According to DFT-HSE06, an Ag-on-Ta substitution in orthorhombic tantalum(V) nitride (8f Wyckoff site, 6 N neighbours, mean distance 2.09 Å) has a d_min(Ag–N), q = +4 of 2.03 Å, an off-center displacement of Ag (charge state +4) of 0.14 Å, a d_min(Ag–N), q = +2 of 2.30 Å, an off-center displacement of Ag (charge state +2) of 1.56 Å, a d_min(Ag–N), q = -3 of 2.07 Å and an off-center displacement of Ag (charge state -3) of 0.13 Å.
At the DFT-r2SCAN level, interstitial Be in amorphous Pd80Si20 (starting positions at the largest voids, after relaxation, mean over sites) (remark: a learned potential made the glass) shows a local magnetic moment of Be in the relaxed position of 0 Bohr magnetons and a shortest interatomic distance from Be after relaxation of 2.21 Å.
According to HISS, F on O's site in amorphous In-Zn oxide (In:Zn = 1:1) (at an O site originally bonded to Zn at 1.92 Å, Zn at 1.96 Å, Zn at 2.04 Å, In at 2.21 Å) (remark: a learned potential made the glass; not checked against measurements; one site in one model; includes a lasting rearrangement of the glass) has a Fermi level, counted upwards from the conduction band minimum, at which the ion takes two electrons and parts into a neutral O vacancy and a distant ion (charge +1) of 0.74 eV.
According to HISS, Ga on Ge's site next to In on Ge's site in diamond-cubic Ge [Fd-3m] (net spin 0 μB at charge 0 and 1 μB at charge -1) (remark: the pair isn't bound at some charges; such values missed their lab check) has a vertical photoluminescence energy for electron capture at charge 0 of 0.57 eV, a vertical excitation energy from the defect level to the CBM, initial charge state -1 of 0.97 eV, a classical (Franck-Condon) emission energy for radiative hole capture at charge -1 of 0.09 eV and an E_opt (vertical), hole photoionization to the valence band from charge 0 of 0.49 eV.
According to rev-vdW-DF2, the sublimation Al2(NMe2)4(Me)2(s) → Al2(NMe2)4(Me)2(g) (molecular crystal, space group P21/c, 4 formula units per primitive cell, hypothetical packing copied from the Ga analogue, an ordered model of a disordered crystal) (remark: this method missed its lab check on differences between like compounds) has a zero-point contribution to ΔH_sub of -1.6 kJ mol⁻¹.
According to LAK on r²SCAN geometries, a Ga atom (neighbours O at 1.80, 1.87 and 1.94 Å; H at 1.61 Å; nearest metal Ga at 3.19 Å; 1.61 Å from the defect) at an O vacancy holding two H (charge +2; as one H on metal and a hydroxyl; the missing O was bonded to 2 Ga and 1 Zn; nearest metals Ga at 1.8 Å, Zn at 2.2 Å, Ga at 2.9 Å, Zn at 3.1 Å and Ga at 3.2 Å) in a-GaZnO (Ga:Zn = 1:1) (remark: such values missed their lab check; a learned potential made the glass) has a C_Q (e²qQ/h) of ⁷¹Ga of 15.6 MHz and an asymmetry ηQ of the quadrupole coupling tensor of 0.80.
According to r²SCAN+rVV10 on rev-vdW-DF2 geometries, an ordered monolayer of the aminosilane C15H36N2Si (O-H* + R-SiMe2(NMe2) → O-SiMe2R* + HNMe2, R = 11-aminoundecyl) on OH-terminated α-Al2O3(0001) with a bridging OH density of 15.3 nm⁻² (2-molecule cell, 2.56 molecules/nm²) (remark: this kind of calculation missed its lab check; such changes were mostly too negative) has a surface-dipole contribution to the work function change on coating (vacuum-level step, no band bending) of 0.54 eV.
At the PBEsol ΔSCF on r²SCAN+rVV10 geometries level, a surface C atom (bonded to 3 C, and to Cl of the adsorbate; 0.1 Å above the adsorbate-free surface's top heavy atom) beside reacted SiCl4 (split into Cl3Si (on C) and Cl (on C)) on unpassivated diamond (100) 2×1 with symmetric dimers (areal coverage of 0.99 per square nanometer) (remark: its lab check passed, but had no case like this; other products may be lower) shows a binding energy Eb of the carbon 1s level with respect to the vacuum level of the surface without adsorbates (calibrated to one measured line) of 292.02 eV and a C 1s binding energy shift relative to the substrate peak of 0.96 eV.
At the HSE06 on r²SCAN geometries level, an O atom (bonded to 2 Ga and 1 Zn; 3.94 Å from the defect) at an O vacancy (charge +2; the missing O was bonded to 1 In and 2 Ga; nearest metals Ga at 2.1 Å, In at 2.1 Å, Ga at 2.6 Å, Ga at 3.0 Å and In at 3.5 Å) in amorphous indium gallium zinc oxide with an atomic ratio of In:Ga:Zn = 1:4:1 (remark: such values missed their lab check; a learned potential made the glass) shows a ¹⁷O quadrupole coupling C_Q (eQV_zz/h) of 6.48 MHz.
According to B3LYP-D4/C-PCM with no outer waters, the aqueous [TaO(C6H4NO2)(OH)3]⁻ ion (distorted octahedral, singlet, ligand bound by 1 carboxyl O and 1 ring N; ligand, in any protonation state: picolinate) has a distance from the most positive H to its bonded O atom of 0.968 Å, a zero-point energy (ZPE) of 352.5 kJ mol⁻¹ and a CN(Ta) of 6.
According to DD-PBE0 on HSE06 geometries, La on Hf's site next to interstitial H in HfZrO4 [Pc] (polar orthorhombic phase, Hf and Zr in alternate (001) planes, charge +1, spin 1/2, about C1 symmetry, nucleus: Zr with 7 O at 2.02 to 2.30 Å, 4.01 Å from the atom with the most spin) (remark: a lower, rearranged state exists; the isotropic part is numerically unsure by about 3 MHz; the isotropic part lacks core polarization) has an isotropic hyperfine parameter a for zirconium-91 of -14.3 MHz.
According to DFT-r2SCAN, a Sc-on-Al substitution in ordered Ga0.125Al0.875N [Cm] (ordered compound, not a random alloy, Wyckoff site 2a, 4 × N at d_avg = 1.90 Å) has an unpaired electron count at charge +1 of 1 and an unpaired electron count at charge 0 of 0.0.
According to PBE0-D3(BJ) on r²SCAN+rVV10 geometries, the reaction Si-O + HBr → Si-Br + H-O of one molecule with one Si-O bond in amorphous La2Si2O7 (at one 1.61 Å bond picked for a low transition state, with the attacked Si bonded to 4 O, and the leaving O to 1 Si and 2 La at angles of 97° and 113° to the bond) (remark: a learned potential made the glass) has a computed HOMO–LUMO gap at Γ of the initial molecule-free cell of 6.96 eV.
According to r²SCAN+rVV10, the etch step (*NH)(*O)Si(OH)2 + H2O(g) → (*O)Si(OH)3 + *NH2 (H2O breaking the Si-N back bond; once the site has reacted with 1 H2O) on NH2/OH/NH-terminated a-Si2N2O (1.7, 3.4 and 3.4 groups/nm², respectively) (four-coordinate Si site, Si-O = 1.62/1.63/1.66 Å and Si-N = 1.71 Å in the initial state, 1.71 Å bond dissociates, 1.18 nm² periodic cell) (remark: its edge-sharing tetrahedra may be unusually reactive; one patch of a glass that a learned potential made; one site of one small amorphous model; the surface is metastable, as it has a lower form) has a ΔZPE of reaction, from isolated reactants to product of 0.15 eV.
According to RPBE on rescaled r²SCAN geometries, O in an interstitial position in vanadium carbide [Fm-3m] (kick-out configuration with O on the C site, in equilibrium with 1 bar H2O and 1 bar H2, provided no compound precipitates) (remark: not checked against measurements; run without spin, though r2SCAN would give the crystal moments) has a log10 of the equilibrium concentration of dissolved O in atoms per host atom at 100 °C of -38.3, a log10 of the equilibrium concentration of dissolved O in atoms per host atom at 400 °C of -21.7 and a log10 of the equilibrium concentration of dissolved O in atoms per host atom at 800 °C of -13.9.
According to G₀W₀@r²SCAN + r²SCAN relaxation energies, Ce on Hf's site in HfSiO4 [I41/amd] (remark: less sure for a partly filled d or f shell; may be too deep; the host's gap may be too narrow; a doubtful quasiparticle; not converged with the cell's size; not checked against measurements) has a (0/-) thermodynamic transition level above the valence band edge of 3.84 eV.
At the DFT-PBEsol level, the band of the Ta-O stretch of OH bonded to Ta (mixed with the bend of OH bonded to Ta; the higher in wavenumber of 2 such; one mode per cell) at the reacting site before the step Ta-O-H* + HfCl4 → Ta-O-HfCl3* + HCl (earlier: TaCl5 binds at O-H and loses Cl as HCl, then H2O replaces the grafted group's Cl with OH, releasing HCl (four times)) on hydroxylated α-cristobalite SiO2(101) (single silanols, 4.9 OH/nm²) (cell area 1.6 nm²) (remark: not checked against measurements; rough, from few k-points) shows an in-plane infrared intensity Ix + Iy per cell of 170 km/mol.
According to r²SCAN-D4//ωB97X-D3(BJ), the protolysis reaction PtCl2(CO)2(g) + CH3C(O)OH(g) → Pt(CH3C(O)O)Cl(CO)2(g) + HCl(g) (remark: the same calculation in ωB97M-V missed its lab check on activation energies) has a ΔHTS (298 K, singlet, step 1 of 2, vs. separated reactants) of 18.2 kJ mol⁻¹.
According to DFT-r2SCAN, cleavage on the (100) plane of RuTi [Pm-3m] (cut between atomic planes 1.53 Å apart, with Ti outermost on one side and Ru on the other) (remark: r2SCAN probably overstates the clean faces' magnetism) has a cohesive stress at a rigid separation of 1.4 Å of 24.2 GPa, a cohesive stress at a rigid separation of 1.9 Å of 14.9 GPa, a cohesive stress at a rigid separation of 2.6 Å of 7.30 GPa and a cohesive stress at a rigid separation of 3.6 Å of 2.47 GPa.
According to DFT-HSE06, Ni_W–H_ad complex in free-standing monolayer 2H-WS2 (remark: a hybrid suits the metal reservoir poorly; a lower bound, as the guest's own compounds aren't counted; not checked against measurements) has a formation energy when neutral (W-rich, with Ni from fcc Ni and H from H2 gas) of 4.28 eV and a formation energy when neutral (S-rich, with Ni from fcc Ni and H from H2 gas) of 1.54 eV.
According to optB88-vdW//rev-vdW-DF2, the reaction MoH2(EtCp)2* → MoH2(cyclo[C(CH2CH2)CHCHCHCH])(EtCp)* + H* on Mo(110) precovered with 9.1 CO per nm² (1.75 nm² cell) (remark: the same calculation in rev-vdW-DF2 missed its lab check on clean surfaces' barriers; an adsorbate's ring lies on the surface, and has nearly left its metal; an adsorbed state may be short-lived; the barrier may be far too high, as the path may not begin at the reactant's lowest pose) has an ETS − EIS, with the adsorbed reactant as initial state of 2.58 eV.
According to DFT-r2SCAN, tin in place of an tantalum atom in amorphous Ta4N (mean value over the sites sampled) (remark: not checked against measurements; a learned potential made the glass; some hops don't start from their lowest state; some hops differ from the host atom's; only 2 sites gave a value; sites were chosen for an easy hop of the host's atom) has an Eb(solute–V_Ta), neighbouring pair, positive for attraction of 0.33 eV.
According to PBEsol on rescaled r²SCAN geometries, a free-standing (0001) nanofilm (thickness 1.05 nm) of vanadium disilicide [P6222] (conduction along [11-20] at 300 K, 5 atomic planes thick) (remark: not checked against measurements) has a Sharvin conductance per unit width of 5.39 G₀/nm, a Sharvin conductance per unit cross section GSh/A of 0.397 ×10¹⁵ S/m², a specific ballistic conductance (G/A) divided by its bulk value of 0.921, a bulk-normalized conductivity (CRTA, same τ as bulk) of 0.918 and a G↑/(G↑ + G↓) in the ballistic limit (↑ = majority spin) of 45 %.
According to DFT-r2SCAN, an O vacancy with added 2 H near the interface of SiO2 on Si(001) (model 3) (distance from interface 1 into the amorphous SiO2: 5.6 Å) (remark: one site in one model; includes a wider rearrangement of the stack; not checked against measurements) has a binding energy of 2 H relative to free atoms (positive = bound), in charge state 0 before and after of 5.90 eV, a binding energy relative to 2 free H atoms (positive if bound), Fermi level at the VBM of Si of 5.90 eV, an Eb relative to 2 isolated H atoms (Eb > 0 if bound), EF at midgap of Si of 5.90 eV and a binding energy relative to 2 free H atoms (positive if bound), Fermi level at the CBM of Si of 5.90 eV.
At the B2GP-PLYP-D3(BJ)//ωB97X-D3(BJ) level, gaseous Co(EtCp)(OH)⁺ (singlet, cation of: (ethylcyclopentadienyl)(hydroxo)cobalt) (remark: a ground state's spin is unsure) shows an electronic energy of the quintet relative to the singlet of 1.53 eV.
At the DFT-r2SCAN level, a Ga-on-Al substitution paired with H in an interstitial position in aluminum nitride (charge -1, Cs symmetry, local vibrational mode: the highest of 3) shows a deuterium isotopic shift Δν in the harmonic approximation (D substituted for the defect H) of -479.5 1/cm and a ν(H)/ν(D) (harmonic, H → D at the defect) of 1.391.
According to B3LYP-D4/C-PCM, the intermediate state in Ge-Si bond cleavage by HF(aq) in SiGe modeled as the cluster Ge(OH)F2-SiH3 (3 further explicit waters, etchant at 1 mol/L, associative path; at this point: adduct) has a distance between the central Ge and the leaving Si of 2.391 Å.
According to r²SCAN+rVV10, F-adsorbed Ir(100) (θ = 0.9 F/nm², initially adsorbate-free surface) (1.18 nm² surface cell) (remark: from a provisional projection) has a mean ICOHP in the starting surface of the iridium–iridium back bonds that remain intact, surface Ir subsequently bonded to 1 added F of -1.62 eV and a post-modification mean ICOHP of surviving Ir-Ir back bonds at surface Ir bonded to 1 added F of -1.48 eV.
At the DFT-r2SCAN level, an O atom (bonded to 1 In and 3 Zn; 2.83 Å from the defect) at interstitial H (charge -1; as a hydroxyl; nearest metals Zn at 2.2 Å, Zn at 2.2 Å, Zn at 2.6 Å, In at 2.7 Å and In at 2.9 Å) in a-InZnO (In:Zn = 1:2) (remark: such values missed their lab check; a learned potential made the glass; it may ionize in a larger cell; metals trap two of the electrons, and in HSE06 such forms are almost never as stable as charge +1) shows a ¹⁷O quadrupole coupling C_Q (eQV_zz/h) of -0.88 MHz and an asymmetry ηQ of the quadrupole coupling tensor of 0.66.
According to DFT-r2SCAN, a Zn atom (bonded to 4 O; 2.67 Å from the defect) at an O vacancy (charge +2; the missing O was bonded to 1 In, 1 Ga and 2 Zn; nearest metals Zn at 1.9 Å, Ga at 2.2 Å, In at 2.6 Å, Zn at 2.7 Å and Zn at 3.0 Å) in reduced-density amorphous InGaZnO4 (ρ = 4.75 g cm⁻³) (remark: such values missed their lab check; a learned potential made the glass; includes a lasting rearrangement of the glass) has a ⁶⁷Zn quadrupolar coupling constant C_Q of -31.4 MHz and an asymmetry ηQ of the quadrupole coupling tensor of 0.59.
According to DFT-r2SCAN, a Ga atom (bonded to 4 O at 1.84 to 1.89 Å) in a-InGaO (In:Ga = 1:1) (pristine structure from quench run 7) (remark: such values missed their lab check; a learned potential made the glass) has a C_Q (e²qQ/h) of ⁷¹Ga of 15.5 MHz and an asymmetry ηQ of the quadrupole coupling tensor of 0.37.
According to DD-PBE0 + transition-state theory with r²SCAN prefactors, H interstitial in amorphous In-Ga-Zn-O (In:Ga:Zn = 3:2:1) (174-atom supercell, sample 4) (remark: a learned potential made the glass; the activation energy is too high, to judge by measurements) has a lg(D0 / cm² s⁻¹), charge state +1, Arrhenius fit over 100–400 °C of -1.6.